DFT results

crystal	space group	system	functional	average volume per atom [Å^3/atom]
Cd<sub>2</sub>ZnTe<sub>3</sub>	Cmc2<sub>1</sub>, orthorhombic	+2% (010) biaxial strain	bond-order (force field)	32